the gas-phase reaction Rh(EtCp)(chd) + NH3 → Rh(NH2)(chd) + EtCpH, chd: 1,3-cyclohexadiene
functional: transition-state theory on CCSD(T)//PBE0-D3(BJ)
remark: not checked against measurements; the saddle lies below the separated products; the barrier from the reactants' complex may be much higher
log10 of the rate per molecule in s⁻¹ under 100 Pa of the co-reactant (200 °C): -16.9
log10 of the rate per molecule in s⁻¹ under 100 Pa of the co-reactant (300 °C): -13.6
log10 of the rate per molecule in s⁻¹ under 100 Pa of the co-reactant (400 °C): -11.2

MgO, magnesium-site lanthanum (LaMg)
functional: r2SCAN meta-GGA
unpaired electrons (charge +1): 0.0
unpaired electrons (charge 0): 1

Mo, tin–vacancy pair moving on the molybdenum sublattice, path: the lowest for long-range travel
functional: RPBE
remark: the same calculation in PBEsol missed its lab check
migration volume (positive if pressure raises the barrier): 0.5 Å³
slope of the migration barrier with tensile biaxial strain in the (110) plane (minimum over orientations): -51 meV/%
slope of the migration barrier with tensile biaxial strain in the (110) plane (maximum over orientations): 52 meV/%
slope of the migration barrier with tensile strain under uniaxial stress along [100] (minimum over orientations): -10 meV/%
slope of the migration barrier with tensile strain under uniaxial stress along [100] (maximum over orientations): 8 meV/%

clean TiN(100), reaction MoO2Cl2 → MoO2Cl2* (between the inhibitors) at a full inhibitor layer of aniline (bound by aniline → C6H6N* + ½ H2; 4.5 per nm²), in-plane cell area 1.78 nm², pressure of the gas 10 Pa
functional: transition-state theory on optB88-vdW//r2SCAN+rVV10
remark: not checked against measurements; from a constrained structure, not a true saddle; the top may be a constrained point on the way into the layer; with estimated vibrations
log10 of the reverse rate constant in s⁻¹ (400 °C): -9.2
log10 of the reaction probability per collision (400 °C): -10.8

sinoite (Si$_2$N$_2$O), pair made of silicon-site boron and interstitial hydrogen (B$_\text{Si}$–H$_\text{i}$), defect charge 0, C1 point symmetry
functional: RPBE at r2SCAN's lattice
bond length H-O (at the defect): 0.968 Å
distance H···N (to the nearest acceptor that the defect's H faces): 2.543 Å
mean distance from B to 3 N neighbours (for the defect's B): 1.491 Å

NiBa$_2$Si$_3$ (P$\bar{6}$2m, no. 189), geometry optimized at the r²SCAN level
functional: r2SCAN meta-GGA
mean Fermi velocity: 4.46 ×10⁵ m/s

rutile SnO$_2$, interstitial tungsten (W$_\text{i}$)
functional: r2SCAN meta-GGA
distance from the W atom to its nearest neighbour, O (charge +4): 1.86 Å
distance from the W atom to its nearest neighbour, O (charge +3): 1.93 Å

clean (111)A surface of GaAs with 2×2 reconstruction, reaction SiH4(g) → SiH3* + H* (dissociative adsorption; SiH3 goes to the As atom and H to the Ga atom) at two bonded surface atoms (bare Ga and bare As), periodic surface cell, 1.66 nm²
functional: RPBE//r2SCAN+rVV10
remark: r2SCAN+rVV10 missed its lab check on barriers; a higher saddle may lie on the way
activation barrier (from the adsorbed state): 1.27 eV
transition-state energy (relative to the separated reactants): 1.40 eV
reverse barrier: 0.67 eV
overall barrier (largest rise from any state to a later one): 1.40 eV

Pd_3/m-HfO$_2$($\bar{1}$11) (clean surface), unreacted with the surface
functional: GGA-PBEsol
remark: the same calculation in r2SCAN+rVV10 missed its lab check
energy of the heaped or upright form less the flat-lying form: 0.14 eV

the reaction cyclo[C(CCH2)CHCH(O)CHCH]* → cyclo[C(CCH)CHCH(O)CHCH]* + H* on Ru(10-11)
functional: rev-vdW-DF2
remark: this method missed its lab check
activation barrier from the adsorbed reactant: 0.40 eV

gaseous Hf(OH)2, name: dihydroxohafnium
functional: r2SCAN-D4//ωB97X-D3(BJ)
remark: not checked against measurements
vertical ionization energy: 6.65 eV
adiabatic ionization energy: 6.10 eV
adiabatic electron affinity: 0.48 eV
anion vertical detachment energy: 0.76 eV

amorphous SiO$_2$ film surface with an areal OH density of 4.1/nm², reaction O-H* + MoOCl4 → O-MoOCl3* + HCl at a full inhibitor layer of bis(dimethylamino)dimethylsilane (bound by SiMe2(NMe2)2 + H* → SiC4H12N* + C2H7N; 2.1 per nm²), in-plane cell area 1.45 nm², pressure of the gas 10 Pa
functional: transition-state theory on r2SCAN+rVV10
remark: not checked against measurements; one patch of a glass that a learned potential made; the adsorbed precursor is ionized, so this holds only at about one per cell; the slab has a lower form; with estimated vibrations
log10 of the net rate per site in s⁻¹, ignoring competing reactions (250 °C): -3.4
log10 of the net rate per site in s⁻¹, ignoring competing reactions (400 °C): -2.9
log10 of the net rate per site in s⁻¹, ignoring competing reactions (550 °C): -2.5